Within transition-state theory on rev-vdW-DF2//r2SCAN+rVV10, the reaction Zn(C2H5)2(g) → ZnC2H5* + C2H5* (dissociative adsorption) at two atoms of one trimer (bare As and bare As) on clean GaAs(111)B-(2×2) surface (A = 1.66 nm² per surface cell) (remark: r2SCAN+rVV10 missed its lab check on barriers) is found to have a base-10 logarithm of the per-site rate (s⁻¹, per free site) of barrier crossing from the gas at 1 Torr and 400 °C of -2.7, a base-10 logarithm of the per-site rate (s⁻¹, per free site) of barrier crossing from the gas at 1 Torr and 550 °C of -2.1, a base-10 logarithm of the per-site rate (s⁻¹, per free site) of barrier crossing from the gas at 1 Torr and 700 °C of -1.7, a log10 k (s⁻¹) for barrier crossing from the adsorbed state, 400 °C of 7.1, a log10 k (s⁻¹) for barrier crossing from the adsorbed state, 550 °C of 8.0 and a log10 k (s⁻¹) for barrier crossing from the adsorbed state, 700 °C of 8.7.

The reaction GeCl4(g) → GeCl3* + Cl* (dissociative adsorption; GeCl3 goes to the Sn atom and Cl to the Ge atom) at neighbouring atoms of two dimers in one row (bare Ge and bare Sn) on otherwise H-passivated Ge(001)-2×1 surface (A = 2.56 nm² per surface cell) was studied in transition-state theory on HSE06-D3(BJ)//r2SCAN+rVV10 (remark: r2SCAN+rVV10 missed its lab check on barriers; a lower path may exist), where its base-10 logarithm of the per-site rate (s⁻¹, per free site) of barrier crossing from the gas at 1 Torr and 300 °C equals 3.2, its base-10 logarithm of the per-site rate (s⁻¹, per free site) of barrier crossing from the gas at 1 Torr and 400 °C equals 3.0, its base-10 logarithm of the per-site rate (s⁻¹, per free site) of barrier crossing from the gas at 1 Torr and 500 °C equals 2.9, its log10 k (s⁻¹) for barrier crossing from the adsorbed state, 300 °C equals 9.0, its log10 k (s⁻¹) for barrier crossing from the adsorbed state, 400 °C equals 9.5 and its log10 k (s⁻¹) for barrier crossing from the adsorbed state, 500 °C equals 9.9.

The reaction Si-H* + GaMe3 → Si-Me* + GaHMe2 (ligand's swap with surface hydrogen) on hydrogen-passivated Si(100)-2×1 surface with one H bonded to each dimer Si atom (in-plane supercell area of 1.18 nm²) was studied in transition-state theory on HSE06-D3(BJ)//r2SCAN+rVV10 with a ωB97M-V cluster correction (remark: not checked against measurements), where its log10 reaction rate (s⁻¹ per free site, from the gas, 1 Torr, 100 °C) equals -11.1, its log10 reaction rate (s⁻¹ per free site, from the gas, 1 Torr, 200 °C) equals -8.8, its log10 reaction rate (s⁻¹ per free site, from the gas, 1 Torr, 300 °C) equals -7.2, its log10 reaction rate (s⁻¹ per free site, from the gas, 1 Torr, 400 °C) equals -6.1, its log10 k for the surface reaction of the adsorbed reactant (k in s⁻¹, 100 °C) equals -5.6 and its log10 k for the surface reaction of the adsorbed reactant (k in s⁻¹, 200 °C) equals -2.0.

Within transition-state theory on HSE06-D3(BJ)//r2SCAN+rVV10, the reaction H2S(g) → SH* + H* (dissociative adsorption; SH goes to the In atom and H to the As atom) at two bonded surface atoms (bare In and bare As) on clean InAs(110) (1.57 nm² cell) (remark: r2SCAN+rVV10 missed its lab check on barriers) is found to have a base-10 logarithm of the per-site rate (s⁻¹, per free site) of barrier crossing from the gas at 1 Torr and 400 °C of 1.2, a base-10 logarithm of the per-site rate (s⁻¹, per free site) of barrier crossing from the gas at 1 Torr and 550 °C of 1.5, a base-10 logarithm of the per-site rate (s⁻¹, per free site) of barrier crossing from the gas at 1 Torr and 700 °C of 1.7, a log10 k (s⁻¹) for barrier crossing from the adsorbed state, 400 °C of 5.5, a log10 k (s⁻¹) for barrier crossing from the adsorbed state, 550 °C of 6.8 and a log10 k (s⁻¹) for barrier crossing from the adsorbed state, 700 °C of 7.8.

Within transition-state theory on HSE06-D3(BJ)//r2SCAN+rVV10, the reaction O-WCl4* + H2 → O-WHCl3* + HCl (co-reactant's ligand exchange; following O-H* + WCl5 → O-WCl4* + HCl; the grafted W is bonded to one O and one OH of the surface) on alpha-cristobalite SiO2 (101) surface, single silanol coverage 4.9 /nm² (A = 1.63 nm² per surface cell) (remark: r2SCAN+rVV10 missed its lab check on barriers) is found to have a base-10 logarithm of the per-site rate (s⁻¹, per free site) of barrier crossing from the gas at 1 Torr and 100 °C of -7.0, a base-10 logarithm of the per-site rate (s⁻¹, per free site) of barrier crossing from the gas at 1 Torr and 200 °C of -4.5, a base-10 logarithm of the per-site rate (s⁻¹, per free site) of barrier crossing from the gas at 1 Torr and 300 °C of -2.9 and a base-10 logarithm of the per-site rate (s⁻¹, per free site) of barrier crossing from the gas at 1 Torr and 400 °C of -1.8.

The etch step (*N)2(*NH)SiF + HF(g) → (*N)2SiF2···*NH2 (HF adding across the Si-N back bond (to *NH)) on a-Si3N4 (4.3 F nm⁻², 4.3 NH nm⁻²) (reacting Si (pre-reaction bonds Si–F 1.59, Si–N 1.69/1.80/1.84 Å), 1.16 nm² slab cell) was studied in transition-state theory on HSE06-D3(BJ)//r2SCAN+rVV10 (remark: r2SCAN+rVV10 missed its lab check on barriers; its edge-sharing tetrahedra may be unusually reactive; one patch of a glass that a learned potential made; one site of one small amorphous model; the surface is metastable, as it has a lower form), where its log10 reaction rate (s⁻¹ per free site, from gas, 1 Torr, 25 °C) equals -19.9, its log10 reaction rate (s⁻¹ per free site, from gas, 1 Torr, 250 °C) equals -10.3, its log10 reaction rate (s⁻¹ per free site, from gas, 1 Torr, 600 °C) equals -5.2, its log₁₀ of the surface reaction rate constant k (s⁻¹) from the adsorbed state at 25 °C equals -17.4, its log₁₀ of the surface reaction rate constant k (s⁻¹) from the adsorbed state at 250 °C equals -4.8 and its log₁₀ of the surface reaction rate constant k (s⁻¹) from the adsorbed state at 600 °C equals 1.8.

The etch step (*Ge)SiF3 + HCl(g) → *GeH + SiClF3(g) (HCl breaking the last Si-Ge back bond) on H-Ge(111) surface with each top Ge atom singly terminated (simulation cell of 1.25 nm²) was studied in transition-state theory on rev-vdW-DF2//r2SCAN+rVV10 (remark: r2SCAN+rVV10 missed its lab check on barriers), where its log10 reaction rate (s⁻¹ per free site, from gas, 1 Torr, 25 °C) equals -18.1, its log10 reaction rate (s⁻¹ per free site, from gas, 1 Torr, 250 °C) equals -9.2, its log10 reaction rate (s⁻¹ per free site, from gas, 1 Torr, 600 °C) equals -4.3, its log₁₀ of the surface reaction rate constant k (s⁻¹) from the adsorbed state at 25 °C equals -11.6 and its log₁₀ of the surface reaction rate constant k (s⁻¹) from the adsorbed state at 250 °C equals -1.8.

The ligand transfer F* + SiCl(CH3)3 → Cl* + SiF(CH3)3, which hands Cl to a top Al atom (originally bonded to 2 O and 2 F) on fluorinated α-Al2O3(0001), with 10.2 F per nm² (1.37 nm² cell) was studied in transition-state theory on HSE06-D3(BJ)//r2SCAN+rVV10 (remark: r2SCAN+rVV10 missed its lab check on barriers; the products lie above the transition state; the starting site has a lower form), where its log10 of the rate per empty site in s⁻¹ for gas-phase reactant at 1 Torr crossing the barrier at 150 °C equals 3.8, its log10 of the rate per empty site in s⁻¹ for gas-phase reactant at 1 Torr crossing the barrier at 250 °C equals 3.1, its log10 of the rate per empty site in s⁻¹ for gas-phase reactant at 1 Torr crossing the barrier at 350 °C equals 2.7, its log10 k (k in s⁻¹) at 150 °C, starting from the adsorbed state equals 6.2, its log10 k (k in s⁻¹) at 250 °C, starting from the adsorbed state equals 7.3 and its log10 k (k in s⁻¹) at 350 °C, starting from the adsorbed state equals 8.1.

The ligand transfer F* + SiI4 → I* + SiFI3, which hands I to a top Zn atom (originally bonded to 4 F and 1 O) on F-terminated wurtzite ZnO(10-10) with 11.9 F/nm² (surface area of 1.34 nm² per cell) was studied in transition-state theory on RPBE//r2SCAN+rVV10 (remark: r2SCAN+rVV10 missed its lab check on barriers; the surface is metastable, as it has a lower form), where its log10 of the rate per empty site in s⁻¹ for gas-phase reactant at 1 Torr crossing the barrier at 150 °C equals -15.5, its log10 of the rate per empty site in s⁻¹ for gas-phase reactant at 1 Torr crossing the barrier at 250 °C equals -12.6 and its log10 of the rate per empty site in s⁻¹ for gas-phase reactant at 1 Torr crossing the barrier at 350 °C equals -10.5.

The ligand transfer F* + SiCl4 → Cl* + SiFCl3, which hands Cl to a top Zr atom (originally bonded to 6 F; already with 1 Cl in place of as many F) on β-ZrF4(100) surface (surface area of 1.54 nm² per cell) was studied in transition-state theory on rev-vdW-DF2//r2SCAN+rVV10 (remark: r2SCAN+rVV10 missed its lab check on barriers), where its log10 of the rate per empty site in s⁻¹ for gas-phase reactant at 1 Torr crossing the barrier at 150 °C equals -7.1, its log10 of the rate per empty site in s⁻¹ for gas-phase reactant at 1 Torr crossing the barrier at 250 °C equals -5.7, its log10 of the rate per empty site in s⁻¹ for gas-phase reactant at 1 Torr crossing the barrier at 350 °C equals -4.7, its log10 k (k in s⁻¹) at 150 °C, starting from the adsorbed state equals 0.8, its log10 k (k in s⁻¹) at 250 °C, starting from the adsorbed state equals 2.8 and its log10 k (k in s⁻¹) at 350 °C, starting from the adsorbed state equals 4.2.

Within transition-state theory on rev-vdW-DF2//r2SCAN+rVV10, the reaction SiHCl3(g) → SiHCl2* + Cl* (dissociative adsorption) at the two atoms of one dimer (bare Si and bare Si) on otherwise H-covered 3C-SiC(001)-2×1 (A = 1.52 nm² per surface cell) (remark: r2SCAN+rVV10 missed its lab check on barriers) is found to have a base-10 logarithm of the per-site rate (s⁻¹, per free site) of barrier crossing from the gas at 1 Torr and 1100 °C of 2.5, a base-10 logarithm of the per-site rate (s⁻¹, per free site) of barrier crossing from the gas at 1 Torr and 1350 °C of 2.4, a base-10 logarithm of the per-site rate (s⁻¹, per free site) of barrier crossing from the gas at 1 Torr and 1600 °C of 2.3, a log10 k (s⁻¹) for barrier crossing from the adsorbed state, 1100 °C of 12.0 and a log10 k (s⁻¹) for barrier crossing from the adsorbed state, 1350 °C of 12.0.

The etch step CF3I(g) → CF3 (on 1 O and 1 Ti) + I (on 1 Ti), with the surface's Ti-O parted (CF3I breaking its C-I bond) on bare anatase TiO2(001) (1.28 nm² cell) was studied in transition-state theory on RPBE//r2SCAN+rVV10 (remark: not checked against measurements; the surface is metastable, as it has a lower form), where its log10 of the rate per empty site in s⁻¹ for gas-phase reactant at 1 Torr crossing the barrier at 250 °C equals -14.4, its log10 of the rate per empty site in s⁻¹ for gas-phase reactant at 1 Torr crossing the barrier at 600 °C equals -7.8, its log10 k (k in s⁻¹) at 25 °C, starting from the adsorbed state equals -19.1, its log10 k (k in s⁻¹) at 250 °C, starting from the adsorbed state equals -5.4 and its log10 k (k in s⁻¹) at 600 °C, starting from the adsorbed state equals 1.8.